Simulation summary

adsorbate-free Ru (0001) facet, surface Ru atom (bonded to 9 Ru, and to 2 N of the adsorbate; level with the adsorbate-free surface's top heavy atom) beside intact adsorbed N2O, coverage 0.99 per nm² | PBEsol ΔSCF on r2SCAN+rVV10 geometries (remark: at best metastable, as a reacted form is lower) | Fermi-referenced Ru 3d5/2 XPS binding energy calibrated to a single measured peak 279.90 eV | ΔBE(Ru 3d5/2) vs. the substrate peak -0.09 eV